compound  symmetry  case  theory  remark  result
RP Ca2ZrO4  -  stress-free, space group Pbca  r²SCAN+rVV10  not checked against measurements  effective number of neighbours coordinating zirconium 6; maximum zirconium offset with respect to its site in the ideal structure 0.00 Å; maximum oxygen offset with respect to its site in the ideal structure 0.65 Å
aqueous cleavage of the Si-H bond of Si(SiH3)3-H (a cluster model of silicon) by OH⁻ with N(CH3)4⁺  -  with 3 extra water molecules treated explicitly, 1 mol L⁻¹ preassembled etchant, via an associative pathway  ωB97M-V/C-PCM//B3LYP-D4  this method missed its lab check  Gibbs free energy barrier at 25 °C (largest rise from the reactants or any preceding minimum) 68.4 kJ mol⁻¹; log₁₀(k_TST/s⁻¹) per bond (25 °C, [preassociated etchant] = 1 M) 0.8
inward hopping of B at the Rh (111) facet  -  B at 1.8 at./nm², from its strongest binding site on the surface to its strongest within 2.15 Å below it  RPBE + harmonic transition-state theory on rescaled rev-vdW-DF2 geometries and vibrations  not checked against measurements  log10 of the rate coefficient in 1/s at 200 °C 1.3; log10 of the rate coefficient in 1/s at 300 °C 3.3; log10 of the rate coefficient in 1/s at 400 °C 4.7
an isolated pair of neutral V and Ba atoms  -  lowest electronic state found, head-on collision, by centre-of-mass energy  scalar-relativistic CCSD(T)  not checked against measurements  distance of closest approach at 100 eV 1.125 Å; distance of closest approach at 1000 eV 0.616 Å; distance of closest approach at 3000 eV 0.4385 Å
amorphous InGaZnO4 with a surface OH density of 6.9 nm⁻²  -  Si atom (bonded to 2 H and 2 I, and to O of the surface) of intact adsorbed SiH2I2, coverage = 0.86/nm2  HSE06 ΔSCF on r²SCAN+rVV10 geometries  its lab check passed, but had no case like this; one small patch, and a learned potential made the glass; the surface is metastable, as it has a lower form; at best metastable, as a reacted form is lower  Si 2p3/2 core-electron binding energy (CEBE) from the adsorbate-free substrate's vacuum level on a scale anchored to one measured line 107.16 eV
polar orthorhombic (Pca21) HfO2  -  (111) layer strained biaxially by +2%, no domain walls, long axis as 1 and polarization direction as 3, fluorite taken as the nonpolar reference  PBEsol  not checked against measurements  effective piezoelectric coefficient d33,f of a clamped film along the film normal -0.92 pm/V
indium zinc oxide (amorphous, 1 In per 3 Zn)  -  nearest metal to an H on metal at an O vacancy holding one H (charge +1)  HSE06 on r²SCAN geometries  such values missed their lab check; a learned potential made the glass; some sites aren't minima in HSE06; some sites include a lasting rearrangement of the glass  mean absolute ⁶⁷Zn quadrupolar coupling constant C_Q over 12 sites where that atom is Zn 18.6 MHz; smallest absolute ⁶⁷Zn NQCC (C_Q) of 12 sites with Zn in that position 9.7 MHz; ⁶⁷Zn C_Q magnitude (max of 12 Zn sites) 40.7 MHz; 1σ variation over 12 Zn sites in the unsigned ⁶⁷Zn NMR quadrupolar coupling C_Q 8.2 MHz
Ga2O3  C2/m  β-gallia-type structure, axes b < c < a, β = 104°, in uniaxial strain normal to (001), lateral lattice held  r²SCAN  past the first instability in r2SCAN  dilatation at 10.5% applied strain in tension 10.5 %; dilatation at 11.2% applied strain in tension 11.3 %; dilatation at 11.6% applied strain in tension 11.6 %; dilatation at 12% applied strain in tension 12.0 %
transition structure for gas-phase silyl-group transfer between RhCl(PF3)2 and SiH2Cl2 to form Rh(SiHCl2)(PF3)2 and HCl  -  singlet pathway, elementary step 2 of 2  ωB97X-D3(BJ)  -  hydrogen–chlorine distance for the bond that the reaction forms 1.61 Å; Mayer bond order of the new H–Cl bond made by the reaction 0.43
bimolecular gas-phase exchange ZnCl2 + AlH(CH3)2 → ZnHCl + Al(CH3)2Cl  -  -  PW6B95-D3(BJ)//ωB97X-D3(BJ)  not checked against measurements  ΔH_rxn at 298 K -61.2 kJ mol⁻¹
O-adsorbed Ru(10-10) (θ = 26.2 O/nm², initially adsorbate-free surface)  -  removal of one surface atom as Ru(g), simulation cell with a 0.92 nm² cross-section parallel to the surface  r²SCAN+rVV10  not checked against measurements; a rebuilt layer, which a real surface needn't reach; an upper bound; its electronic state is in doubt; r2SCAN+rVV10's magnetism here may be an artefact  energy required for removal at the least strongly held site found, any ligands being taken from the surface 7.46 eV
a-SiBCN (8 at.% H, Si28B24N54C8H10 supercell)  -  reaction Si-C + H2O → Si-OH + H-C of one molecule with one Si-C bond, one site picked for a low-lying TS, d(Si–C) = 1.93 Å, attacked Si bound to 3 N + 1 C, leaving C to 2 B + 2 Si, ∠Si–C–X = 95°, 112°, 129°  r²SCAN+rVV10  this method missed its lab check on reaction energies; the glass is a bond-switching model; this glass's gap and easiest reactions may be those of defects  reaction energy ΔE referenced to the isolated molecule and the bare glass, negative if favorable -1.32 eV
IrSi  Pnma  (110) surface, outer planes as cut: Ir2/Si/Si/Ir2 at depths of 0.0/0.5/0.9/1.4 Å, axes: 5.6 × 3.3 × 6.3 Å  optB88-vdW//rev-vdW-DF2  not checked against measurements  specific surface energy (at mid-range chemical potentials) 2.39 J/m^2
reaction Ni(CH2CHCH)(Cp)* → Ni(Cp)* + CH2CHCH* on Ni-terminated δ-Ni2Si(100) (axes b < a < c)  -  -  optB88-vdW//rev-vdW-DF2  the same calculation in rev-vdW-DF2 missed its lab check  Ea from the adsorbed reactant 0.37 eV
indium zinc oxide (amorphous, 1 In per 1 Zn)  -  Zn atom (bonded to 4 O at 1.91 to 2.10 Å), defect-free, melt-quenched sample 4  r²SCAN  such values missed their lab check; a learned potential made the glass  ⁶⁷Zn quadrupole coupling constant (C_Q) 27.2 MHz; EFG asymmetry parameter η 0.31
reaction of the HF2⁻ ion with Si(GeH3)2(SiH3)-H (a cluster model of SiGe) in water that breaks the Si-H bond  -  3 additional explicit H₂O, etchant at 1 mol L⁻¹, associative reaction path  PBE0-D3(BJ)/SMD//B3LYP-D4  this method missed its lab check  Gibbs free energy barrier at 25 °C (largest rise from the reactants or any preceding minimum) 91.1 kJ mol⁻¹; per-bond log10 TST rate (rate in s⁻¹) for 1 M etchant at T = 25 °C -3.2
Σ85 (760)[001] symmetric tilt grain boundary in fcc Cu  -  -  r²SCAN  this method missed its lab check; a lower structure may exist; may depend on the cell's size  excess energy of the grain boundary per unit area 0.464 J/m^2; interfacial excess volume per unit area 0.09 Å
the reaction SiH2OCH(CH2N(CH3)2)(CH3)* → dmap* + SiH2* on Ni/Si-terminated NiSi(111)  -  dmap: 1-dimethylamino-2-propoxide  RPBE//rev-vdW-DF2  not checked against measurements  reaction energy relative to isolated adsorbed species, without coadsorbate interactions -0.74 eV
rhodium–iodine neutral-atom pair in isolation  -  zero of energy at infinitely separated atoms, lowest electronic state obtained  scalar-relativistic LDA  not checked against measurements  interaction energy at a separation of 0.35 Å 8940.9 eV; interaction energy at a separation of 0.4 Å 6175.8 eV; interaction energy at a separation of 0.45 Å 4465.7 eV; interaction energy at a separation of 0.5 Å 3320.4 eV; interaction energy at a separation of 0.6 Å 1886.3 eV; interaction energy at a separation of 0.7 Å 1085.1 eV
Cl-passivated Si(001)-(2×1) with one Ge atom immediately below the reaction site  -  reaction H2(g) + Cl* → H* + HCl(g) (exchange with a surface group; the two bonds swap partners) at a surface Si atom, cell cross-section 2.36 nm² parallel to the surface  HSE06-D3(BJ)//r²SCAN+rVV10  not checked against measurements  activation barrier relative to the adsorbed state 2.01 eV; ETS − E(separated reactants) 1.96 eV; reverse activation energy from the adsorbed products 1.39 eV
Mo3Al  Pm-3n  randomly placed Al atoms on Mo sites, 3.1 per 100 lattice sites, or 4% of the Mo sites  LDA on PBEsol geometries  -  electronic density of states at the Fermi energy, N(EF) 0.45 states/(eV atom)
first transition state in the aqueous cleavage of the Si-O bond of Si(CH3)3-OSi(OH)3 (a cluster model of a silylated oxide or low-k film) by H2O2 (keeping its O-O bond)  -  3 further explicit waters, etchant at 1 mol/L, associative path; at this point: Si-O forms and 2 H transfers  ωB97M-V/SMD//B3LYP-D4  -  WBI of the Si–O bond to the leaving group 0.44; q_IAO(central Si) 1.50 e; intrinsic atomic orbital (IAO) charge of the departing oxygen -1.02 e; Wiberg bond order (WBO) of the forming silicon–oxygen bond 0.38
H-terminated Si(100)-(2×1) (one H per dimer atom)  -  ordered monolayer of the alkyne C14H26 (Si-H* + R-C≡CH → Si-CH=CHR*, R = dodecyl), 3.38 × 10¹⁴ molecules/cm², 2 per cell  r²SCAN+rVV10 on rev-vdW-DF2 geometries  this kind of calculation missed its lab check; such changes were mostly too negative  coating-induced work function change Δφ from the vacuum level shift under flat-band conditions -0.87 eV
CH3CH adsorbed on the (110) facet of Al3Ti with Al as the terminating layer  -  -  rev-vdW-DF2  -  adsorbate net charge from Bader charge analysis -1.46 e; adsorption-induced work function shift Δφ for a surface area of 1.4 nm² per adsorbate -0.12 eV; highest harmonic wavenumber of the adsorbate 2988 cm⁻¹